formula; symmetry; case; method; remark; result
porous organosilicate glass (SiCOH) with two methyl groups to three Si (modelled as Si27C18O45H54); -; reaction Si-CH3 + H2O → Si-OH + CH4 of one molecule with one Si-CH3 bond, at one 1.84 Å bond picked for a low product, with the attacked Si bonded to 3 O and 1 C, and the leaving C to 3 H and 1 Si at angles of 110°, 111° and 111° to the bond; r2SCAN+rVV10; "not checked against measurements; the glass is a bond-switching model"; pre-reactive complex energy relative to the separated reactants (free molecule and empty glass) -0.27 eV
the reaction AlH(CH3)2Cl* + Rh(PF3)2* → Al(CH3)2Cl* + RhH(PF3)2* on Al/Rh-terminated RhAl(110); -; -; harmonic transition-state theory on r2SCAN+rVV10//rev-vdW-DF2; "the same calculation in rev-vdW-DF2 missed its lab check on barriers; a bond is so stretched that an adsorbate may be little more than its pieces; the barrier may be far too high, as the path may not begin at the reactant's lowest pose; only an estimate, as no saddle converged"; "log10 of the forward rate constant in s⁻¹ at 200 °C, per site at unit coverages -3.3; log10 of the forward rate constant in s⁻¹ at 300 °C, per site at unit coverages -0.7; log10 of the forward rate constant in s⁻¹ at 400 °C, per site at unit coverages 1.1"
anatase TiO2 with 1 Be for Ti and 1 interstitial Be in 8 formula units; -; lowest arrangement found, stress-free; HSE06 on r2SCAN+rVV10 geometries; "the same calculation in r2SCAN+rVV10 missed its lab check; the rutile cell is partly reconstructed; these methods wrongly put other TiO2 phases below rutile"; total energy with respect to the rutile phase 91.5 meV per formula unit
reaction Ru(C6H6)* → Ru(cyclo[CCHCHCHCHCH])* + H* on Al-terminated RuAl(100); -; -; rev-vdW-DF2; this method missed its lab check; barrier height from the adsorbed reactant to the transition state 2.20 eV
diamond cubic elemental silicon; -; (Ge_{Si} + Hᵢ) complex, spin magnetic moments of 1 and 0 μB in charge states 0 and -1, respectively, metastable in charge state 0; HSE; one charge is never the lowest (negative U); "mass-weighted displacement ΔQ between charge states 0 and -1 1.83 amu^½ Å; largest single-atom relaxation between charge states 0 and -1 0.22 Å"
Si-O bond-breaking step in wet etching of low-k OSG (modeled by the Si(CH₃)₃-OSiH₃ cluster) by HF plus H₃O⁺ in water; -; direct mechanism with no adduct intermediate, 3 additional explicit waters, preformed etchant complex at 1 mol/L; B3LYP-D4/C-PCM; this method missed its lab check; free energy rise between the two structures that determine the ωB97M-V barrier (25 °C) 91.7 kJ/mol
bare (0001) face of ruthenium; -; "NH3 adsorbed on a full inhibitor layer of acetic acid (bound by AcOH → C2H3O2* + ½ H2; 7.6 per nm²), at a gas pressure of 10 Pa, in a 1.57 nm² simulation cell"; transition-state theory on rev-vdW-DF2//r2SCAN+rVV10; "r2SCAN+rVV10 missed its lab check on layers' densities and losses; includes a rearrangement of the surface"; log10 of the equilibrium fractional coverage of the molecular (non-dissociated) precursor state at 250 °C, ignoring its reactions -10.6
Mg on Mo's site in free-standing monolayer 2H-MoS2; -; -; dielectric-dependent range-separated hybrid r2SCAN; such values missed their lab check; "(-/2-) CTL above the VBM 2.49 eV; (-/2-) CTL below the CBM 0.27 eV; defect level ε(-1/-2) with respect to the vacuum level -4.17 eV"
a-GaZnO (Ga:Zn = 1:2); -; "Zn atom (bonded to 4 O; 3.69 Å from the defect) at interstitial H (charge +1; as a hydroxyl; nearest metals Zn at 2.3 Å, Ga at 2.4 Å, Ga at 2.8 Å, Zn at 3.0 Å and Zn at 3.1 Å)"; r²SCAN; "such values missed their lab check; a learned potential made the glass; includes a lasting rearrangement of the glass"; "nuclear quadrupole coupling constant C_Q of ⁶⁷Zn -16.6 MHz; quadrupolar asymmetry parameter ηQ 0.73"
sinoite (disilicon dinitride oxide); -; (Al_{Si} + V_{N}) complex, charge -1, spin 1/2, about C1 symmetry, nucleus: Al with 1 O at 1.73 Å and 2 N at 1.85 to 1.86 Å, part of the defect, 2.69 Å from the atom with the most spin; DD-PBE0 on HSE06 geometries; -; "²⁷Al quadrupolar coupling constant 7.20 MHz; site spin magnetisation (Voronoi-cell integration) 0.098 electrons"
free-standing (11-20) film of 5 cation layers cut from hexagonal (P-3m1) La2O3; -; 3.9 x 3.9 x 6.1 Å reference cell for hkl, uncovered surfaces; r2SCAN+rVV10; not checked against measurements; "surface energy γ (mean of both faces) 1.31 J/m2; energy relative to the bulk hexagonal (P-3m1) phase 677.8 meV per cation; abs. face-to-face vacuum-level offset 0.00 eV"
gaseous AlF2Br; -; name: bromodifluoroaluminium; binary-encounter-Bethe (BEB) theory on Hartree-Fock orbitals with an ωB97M-V threshold; not checked against measurements; "k_ion (Maxwellian electrons, kBT = 2 eV) 9.3e-17 m³/s; k_ion (Maxwellian electrons, kBT = 3 eV) 9.8e-16 m³/s; k_ion (Maxwellian electrons, kBT = 5 eV) 7.7e-15 m³/s; k_ion (Maxwellian electrons, kBT = 10 eV) 4.6e-14 m³/s"
gaseous AlCl2(NSi2H6); -; name: dichloro(disilylamido)aluminium; ωB97M-V//ωB97X-D3(BJ); -; E(cation, optimized) − E(cation, neutral geometry) -0.61 eV
[Ni(C₆H₅O₂)(H₂O)₄]⁺ dissolved in water; -; "octahedral, triplet, ligand bound by 1 phenolic O and 1 phenolic OH, protonated at coordinated phenolic O; ligand, in any protonation state: catecholate"; B3LYP-D4/C-PCM with no outer waters; -; highest harmonic vibrational frequency 3824 cm^-1
B1 magnesium monoxide; -; (V_{O} + V_{O}) complex, charge +1, spin 1/2, about D2h symmetry, nucleus: O with 6 Mg at 2.09 to 2.13 Å, 2.09 Å from the atom with the most spin, mean of 2 alike; HSE; -; "¹⁷O hyperfine coupling (Axx + Ayy + Azz)/3 -11.7 MHz; b(¹⁷O) in A∥ = a + 2b -2.37 MHz; ¹⁷O quadrupole coupling constant -0.41 MHz; electric field gradient asymmetry parameter 0.79; site spin magnetisation (Voronoi-cell integration) 0.016 electrons; local s-channel spin population (PAW-sphere projection) 0.001 electrons"
substitutional Al at a top-layer Si site of Ni/Si-terminated NiSi(111); -; b < a < c setting; r2SCAN+rVV10 on rescaled rev-vdW-DF2 geometries; the same calculation in rev-vdW-DF2 missed its lab check on pure metals; "E_sub (Al replacing Si, solid Al and Si as references) -0.13 eV; segregation energy ΔE_seg referenced to a like site 4.9 Å beneath the surface (negative values favour this site) -0.06 eV"
wurtzite AlN; P63mc; As on N's site, charge +3, spin 1/2, about C1 symmetry; DD-PBE0 on HSE06 geometries; -; "integrated spin density summed over all Al sites 0.15 electrons; integrated spin density summed over all As sites 0.51 electrons; integrated spin density summed over all N sites 0.34 electrons"
the aqueous cleavage of the Si-O bond of Si(OH)2-O in the ring Si(OH)2O(SiH2O) (a cluster model of strained SiO2) by HF; -; 3 further explicit waters, etchant at 1 mol/L, associative path; LC-ωPBE-D3(BJ)/SMD//B3LYP-D4; "this method missed its lab check; in ωB97M-V/SMD it lies below a neighboring minimum, so is no barrier from that side"; Gibbs free energy of TS2 (Si–O bond cleavage with H transfer) relative to the separated reactants at 25 °C -26.4 kJ/mol
dissociation of adsorbed MoO₂Br₂ into adsorbed MoOBr₂ and O on H-precovered Mo(110) (5.3 H atoms per nm²); -; surface cell area 1.12 nm²; harmonic transition-state theory on optB88-vdW//rev-vdW-DF2; "the same calculation in rev-vdW-DF2 missed its lab check on clean surfaces' barriers; it may split as it lands; the barrier may be too high, as the path starts above the reactants' lowest state; may be too fast, as any rise to the separated fragments isn't counted"; "log10(k1/s⁻¹), forward step, T = 200 °C 6.5; log10(k1/s⁻¹), forward step, T = 300 °C 7.7; log10(k1/s⁻¹), forward step, T = 400 °C 8.4"
cleavage of the Sn–O bond by aqueous F⁻ in the Sn(OH)₃-OSn(OH)₃ cluster model of SnO₂; -; 1 further explicit water, etchant at 1 mol/L, a path on which the metal first binds the new group; ωB97M-V/C-PCM//B3LYP-D4; "this method missed its lab check; in ωB97M-V/SMD it lies below a neighboring minimum, so is no barrier from that side; includes the metal's uptake of water; the metal may hold too few waters; with so few waters the separated reactants lie too high, so the etchant seems too reactive; forms with a further bridge, which can be much lower, were left out"; Gibbs free energy difference ΔG at 25 °C of transition state 1 (Sn-F formation accompanied by H transfer) with respect to the sum of the isolated reactants -73.3 kJ/mol
amorphous oxide with a metal composition of In:Ga:Zn = 2:2:1; -; O atom (bonded to 1 In, 1 Ga and 1 Zn at 1.85 to 2.15 Å), pristine structure from quench run 4; r2SCAN with semicore states; "such values missed their lab check; a learned potential made the glass"; NQCC C_Q for ¹⁷O 4.10 MHz
platinum monogermanide; Pnma, #62; slip on (010) with slip vector [100], slip between adjacent atomic layers 1.86 Å apart, cell setting with b < a < c; r²SCAN; not checked against measurements; "unstable stacking energy, atoms relaxed only perpendicular to the fault plane 1651 mJ/m²; fractional slip displacement at the energy maximum, relaxed only along the plane normal 0.38; peak restoring shear stress from the GSFE curve, normal-only relaxation 12.41 GPa"
amorphous oxide with a metal composition of In:Ga:Zn = 3:1:1; -; "O atom (bonded to 3 In and 1 Ga; 2.91 Å from the defect) at interstitial H (charge -1; as a hydroxyl; nearest metals In at 2.4 Å, In at 2.5 Å, In at 2.9 Å, Ga at 2.9 Å and Ga at 3.3 Å)"; r²SCAN; "such values missed their lab check; a learned potential made the glass; metals trap two of the electrons, and in HSE06 such forms are almost never as stable as charge +1"; "NQCC C_Q for ¹⁷O -3.22 MHz; quadrupolar asymmetry parameter ηQ 0.88"
a-Al₂O₃ with a surface OH coverage of 7.2 per nm²; -; "tricarbonyl(trimethylenemethane)ruthenium adsorbed on a full inhibitor layer of butylphosphonic acid (bound by BuPO3H2 + OH* → PC4H10O3* + H2O; 5.4 per nm²), 1.11 nm² supercell"; optB88-vdW//r2SCAN+rVV10; "not checked against measurements; one patch of a glass that a learned potential made; the reference layer relaxed to a lower form; the slab has a lower form"; non-dissociative adsorption energy (negative if bound) -0.75 eV